| crystal | space group | case | method | result |
|---|---|---|---|---|
| Li2Ge2Se3 | #12 | - | PBEsol | atomic volume 23.2 Å³ per atom |
| Ti2CrCN2 | #42 | under 12 GPa pressure | r²SCAN | a 4.179 angstrom; unit cell dimension b 4.180 angstrom; lattice parameter c 12.48 angstrom; crystal density 5.717 g/cm³; average nearest-neighbour interatomic distance 2.054 angstrom; shortest Ti–neighbor distance in the first coordination shell 2.052 angstrom |
| KAcCl4 | #74 | - | r²SCAN | atomic volume 31.1 Å³ per atom |
| Ag3AuIn8 | Ibam | - | PET-MAD-S 1.6 (machine-learned potential) | Voigt–Reuss–Hill shear modulus 13.35 GPa; VRH Young's modulus 37.07 GPa; maximum phonon frequency at Γ (simulation cell) 163.1 cm^-1; energy per atom referenced to the P422 atomic arrangement -1.488 meV per atom; νH 0.389; vL (polycrystal) 2.877 km s⁻¹ |